Within DFT-LDA, Ca6SeS5 [P-62m] is found to have an effective mass of electrons of 0.47 m₀.
Within DFT (PBEsol), NbScSr₂O₆ [C2/m] is found to have an effective mass of electrons of 0.71 m₀.
Sn₂HfS₄Se₂ [Cm] was studied in rVV10 (remark: doubtful: the gap is so narrow that the bands may be inverted), where its effective mass of electrons equals 0.80 m₀.
Fr2Rb3KH6 [Cm] was studied in r2SCAN+rVV10 (remark: doubtful), where its effective mass of electrons equals 0.44 m₀.
Within r2SCAN meta-GGA, ZrCu₄Te₄ [I-42m] is found to have an effective mass of electrons of 0.62 m₀.
Within DFT (PBEsol), ZnSbO₂I [P2₁/m] (remark: doubtful) is found to have an effective mass of electrons of 1.09 m₀.
Be₂SiGeP₃Sb [P1] was studied in DFT (PBEsol) (remark: doubtful: the gap is so narrow that the bands may be inverted), where its effective mass of electrons equals 0.27 m₀.
Na₂Cs₂OAt₂ [I4/mmm] was studied in r2SCAN+D3(BJ), where its effective mass of electrons equals 0.27 m₀.